compound; symmetry; system; method; remark; result
cobalt; P63/mmc, hexagonal; ledge along [0001] on the (10-10)-oriented surface, monolayer-high step on the unreconstructed (2-1-10) vicinal surface, 3.7 Å wide terraces with closely spaced top two planes, PBEsol minimum-energy edge termination with 7-fold coordinated Co as its least coordinated atom; RPBE on rescaled PBEsol geometries; such dipoles came out smaller than the few measured ones; step-induced dipole moment μ per edge repeat (μ > 0 lowers the work function) 0.140 D
wurtzite AlN with Zn on 8.33% of the cation sites and Ti on 8.33% of the cation sites; -; (0001) film at +3% biaxial strain, one quasi-random Al40Zn4Ti4N48 cell, uniform polarization reversal through the layered hexagonal structure; DFT (r2SCAN); "the same calculation in r2SCAN+rVV10 missed its lab check; real films switch at far lower fields"; "intrinsic Ec from the steepest slope of the path (forward) 19.0 MV/cm; Ec (intrinsic, max. path slope, backward) 18.4 MV/cm"
monoclinic ZrO2; P21/c; Al on Zr's site next to Sc on Zr's site, charge -1, spin 1/2, about C1 symmetry, nucleus: Zr with 7 O at 2.05 to 2.31 Å, 2.31 Å from the atom with the most spin; hybrid DFT (HSE06); this charge is never the stable one; "e²qQ/h (⁹¹Zr) -41.6 MHz; η 0.64; local spin population from Voronoi analysis -0.011 electrons; site-projected net spin of s character (PAW sphere) -0.002 electrons; p contribution to the site's PAW-sphere spin magnetisation -0.001 electrons; d-projected spin magnetization within the atom's PAW sphere -0.008 electrons"
amorphous In-Ga oxide (In:Ga = 2:1); -; "In atom (neighbours O at 2.11, 2.15, 2.19, 2.19 and 2.26 Å; H at 1.88 Å; nearest metal Ga at 3.05 Å; 1.88 Å from the defect) at an O vacancy holding one H (charge -1; as H on metal; the missing O was bonded to 4 In; nearest metals In at 2.1 Å, In at 2.2 Å, In at 2.3 Å, In at 2.4 Å and Ga at 2.7 Å)"; LAK ΔSCF on r²SCAN geometries; "not checked against measurements; a learned potential made the glass; it may ionize in a larger cell; metals trap two of the electrons, and in HSE06 such forms are almost never as stable as charge +1; without the cell's charged background, about 0.2 eV higher per unit of positive charge"; In 3d core-level shift (CLS) from the mean In binding energy in the pristine film -0.33 eV
hydroxylated (001) surface of anatase TiO2 with 4.7 terminal OH groups per nm²; -; "surface O atom (bonded to 2 H and Ti; donating 2 H bonds to O; 0.3 Å above the adsorbate-free surface's top heavy atom) beside reacted HF (split into F (on Ti) and H (on O)), surface coverage 0.78 nm⁻²"; r²SCAN+rVV10; "the real surface's full reconstruction is left out; other products may be lower"; "shortest O–H bond length 0.98 Å; maximum O–H bond length 0.99 Å; length of the O–Ti bond 2.13 Å; r(H···O) of the shortest donated H-bond 1.84 Å"
perovskite SrHfO3 with 2 Na substituting for Sr and 1 O vacancy per 8 formula units; -; configuration: lowest-energy found, stress: none, space group: Pm; DD-PBE0 on r²SCAN+rVV10 geometries; not checked against measurements; calculated energy band gap 4.87 eV
Si–N bond cleavage by HF at SiF2-NH in the SiF2NH(SiH2NH)3 ring (silicon nitride cluster model) in aqueous solution; -; with 3 extra explicit water molecules and 1 M etchant, via an associative route; r²SCAN-D4/SMD//B3LYP-D4; "this method missed its lab check; ωB97M-V's Si-N barriers are far below those from measured etch rates"; "effective activation Gibbs energy at 25 °C (maximum rise above the lowest preceding minimum, reactants included) 30.8 kJ mol⁻¹; log10 of the Eyring rate constant per bond (s⁻¹) at 25 °C and 1 M etchant 7.4"
the gas-phase dissociation Pt(CO)3(CNMe) → Pt(CO)3 + CNMe; -; CNMe: methyl isocyanide; PBE0-D3(BJ)//ωB97X-D3(BJ); not checked against measurements; bond cleavage energy at 0 K 0.95 eV
CH2* on Si-terminated NiSi2(111) precovered with 15.6 Si*/nm²; -; A = 1.15 nm²; rev-vdW-DF2; "the surface itself rearranges; an adsorbed state may be short-lived"; "closest C(ads)–Si(surf) contact 1.91 Å; internal C-H bond length of the adsorbate 1.10 Å"
Al(CH3CH(CH2)CH3)2(acac) adsorbed on Al-terminated NiAl(100); -; acac: acetylacetonate; RPBE//rev-vdW-DF2; the same calculation in rev-vdW-DF2 missed its lab check on binding energies; "G_ads (harmonic), 10 Pa, 200 °C 0.62 eV; G_ads (harmonic), 10 Pa, 300 °C 0.97 eV; G_ads (harmonic), 10 Pa, 400 °C 1.32 eV"
α-cristobalite SiO2(101) with 4.9 single silanols per nm²; -; band of the O-H stretch of OH bonded to Hf and Ta (one mode per cell) at the reacting site after the step Ta-O-H* + HfCl4 → Ta-O-HfCl3* + HCl (earlier: TaCl5 binds at O-H and loses Cl as HCl, then H2O replaces the grafted group's Cl with OH, releasing HCl (four times)), 1.6 nm² cell; DFT (PBEsol); "not checked against measurements; the product may have lower forms; rough, from few k-points"; sum of the two in-plane components of the infrared intensity per cell 79 km/mol
a 4-layer stack of GaSe in AbbA CaaC AbbA BccB stacking; -; sites lettered from the bottom, anions in capitals; r²SCAN+rVV10; not checked against measurements; "valence band maximum with respect to the top-side vacuum level, at 0.07 of the Γ→K distance -5.510 eV; layer 1 contribution to the VBM (layers counted from the bottom) 14 %; layer 2 contribution to the VBM (layers counted from the bottom) 35 %; layer 3 contribution to the VBM (layers counted from the bottom) 36 %; layer 4 contribution to the VBM (layers counted from the bottom) 15 %; Γ-valley conduction band edge Ec relative to the vacuum level on the upper side -3.798 eV"
elementary reaction Si2Cl6* → SiCl2SiCl3* + Cl* on the Si-terminated (111) surface of C54-phase TiSi2 at a preadsorbed F coverage of 13.2 nm⁻²; -; A = 1.36 nm²; RPBE//rev-vdW-DF2; "the surface itself rearranges; the layer rearranges into a lower form than its reference; the layer has a lower arrangement that the search missed; counts from the reactant's rearranged layer; the top may be too high, as its layer is in a higher form than the reactant's; the search may have missed a lower arrangement of the layer; may include a further rebuilding of the surface; the layer is metastable; the barrier may be too low, as DFT didn't follow the whole path; the reactant is unbound in this method, so this means little"; activation barrier relative to the adsorbed reactant 1.55 eV
gas-phase dissociative electron attachment e⁻ + CrO2(NMe2)2 → CrO2(NMe2) + NMe2⁻; -; -; B2GP-PLYP-D3(BJ)//ωB97X-D3(BJ); "not checked against measurements; the double hybrid and the other functionals disagree; spin-contaminated"; thermodynamic threshold energy at 0 K 3.95 eV
bare (10-10) β-Si3N4; -; Cl atom (bonded to B) of intact adsorbed BCl3, surface coverage 0.76 nm⁻²; PBEsol ΔSCF on r²SCAN+rVV10 geometries; "not checked against measurements; at best metastable, as a reacted form is lower; a bond of the surface opens"; Cl 2p3/2 XPS chemical shift referenced to the Cl atom bonded to B in the free BCl3 molecule -0.52 eV
interstitial H in amorphous Al-Sn-Zn oxide (Al:Sn:Zn = 1:2:4); -; charge +1, as a hydroxyl whose O is bonded to Zn at 2.04 Å, Sn at 2.25 Å, Sn at 2.45 Å, with the next O 1.87 Å from H; DFT (r2SCAN); "a learned potential made the glass; this method's wavenumbers just missed their lab check"; "O-H stretching frequency in the harmonic approximation 3318 cm-1; oxygen–hydrogen bond length 0.986 Å; Bader charge of H 0.60 e"
initially bare α-Al2O3(0001), then modified (added HCl: 0.7 per nm²); -; recoil ejection of Cl from the surface, kick along the outward normal to the Cl atom, which has 1 Cl-Al bond to the surface and is outermost, 1.37 nm² cell at 0 K; r²SCAN molecular dynamics; not checked against measurements; estimated outward translational energy of the desorbed Cl atom after a recoil of 8.101 eV 1.85 eV
interfacial N dangling bond backed by three Ga, with F added, in Al2SiO5/GaN(0001); -; Al2SiO5/GaN interface 2, nitrogen-polar (000-1) orientation of the GaN, 1.2 Å into the GaN; HISS; "one site in one model; a lower structure may be missing; the passivant doesn't stay bonded at the defect; the defect moves or rebonds away from this site; its depth differs with its charge; the same calculation in HSE06 missed its lab check"; "Et − Ev (0/-1), GaN 0.49 eV; Et − Ev (-1/-2), GaN 2.37 eV"
the reaction IrCp(CO)2* → Ir(CO)2* + (Cp)* on Ir(111) precovered with 3.7 NH per nm²; -; 1.61 nm² cell; optB88-vdW//rev-vdW-DF2; "the same calculation in rev-vdW-DF2 missed its lab check on clean surfaces' barriers; the layer has a lower arrangement that the search missed; the search may have missed a lower arrangement of the layer"; "ETS relative to the gas-phase reactant -2.40 eV; difference in gas-referenced transition-state energy between the covered and clean surfaces (covered − clean) 0.61 eV"
excess oxygen atom in a-Cu50Zr50; -; one cell, most favorable site, Zr–2.26/2.26/2.30/2.34/2.37/2.40 Å; DFT (r2SCAN); "a most stable site has a host atom moved to another place, and a lower one may have been missed; a learned potential made the glass"; "Bader charge on O -1.48 e; approximate partial volume of O -1.2 Å³; change in net moment of the cell on inserting oxygen -1.44 μ_B; max. host atom displacement (Cu moves most) 2.41 Å"
ordered Hf0.5Zr0.5O2; Cmmm, orthorhombic; Co on the Hf site; DD-RSH-CAM; this method missed its lab check on levels; "ZPL energy for electron capture by the -1 charge state 3.97 eV; reorganisation energy λ for electron capture by a centre of charge -1 1.20 eV; mean phonon energy ħω for electron capture at q = -1 78 meV; lower-bound estimate of the Huang–Rhys parameter S for electron trapping in charge state -1 15.3; classical NMP barrier (e⁻ capture, initial charge state -1) 1.60 eV; emission peak energy for radiative electron capture in charge state -1 2.77 eV"
hydroxylated wurtzite ZnO(0001) (5.6 bridging OH/nm²); -; "surface Zn atom (bonded to 5 O; 1.2 Å below the adsorbate-free surface's top heavy atom; one of 2 alike) beside the adsorbed product of the step O-H* + O-InMe2* → (O)2InMe* + CH4 (earlier: InMe3 binds at O-H and loses Me as CH4), surface coverage 0.92 nm⁻²"; r²SCAN+rVV10; "the slab has an unscreened polarization field; the product may have lower forms"; "shortest Zn–O bond length 1.96 Å; maximum Zn–O bond length 2.20 Å"
surface-hydroxylated bixbyite-structured In2O3(111) bearing 3.4 bridge-bonded OH per nm²; -; "F atom (in F5W; bonded to W; F-W 1.89 Å) of the adsorbed product of the step O-H* + WF6 → O-WF5* + HF, surface coverage 0.56 nm⁻²"; PBEsol ΔSCF on r²SCAN+rVV10 geometries; "not checked against measurements; the product may have lower forms; less sure, as electrons probably drifted into a level that the hole pulls down"; F 1s XPS chemical shift referenced to the F atom bonded to W in the free WF6 molecule -3.80 eV
indium zinc oxide (amorphous, 1 In per 5 Zn); -; "Zn atom (neighbours O at 1.97, 2.01, 2.02 and 2.02 Å; nearest metal Zn at 2.93 Å; 2.94 Å from the defect) at interstitial H (charge +1; as a hydroxyl; nearest metals Zn at 2.3 Å, Zn at 2.4 Å, Zn at 2.5 Å, Zn at 2.5 Å and Zn at 2.8 Å)"; DFT (r2SCAN); "not checked against measurements; a learned potential made the glass; without the cell's charged background, about 0.2 eV higher per unit of positive charge; with the core hole its sign may differ"; "Zn 1s binding energy shift in the initial-state approximation, relative to the Zn mean in the pristine film 0.10 eV; Zn 1s BE shift (initial state only, same atom, defective minus pristine) 0.27 eV"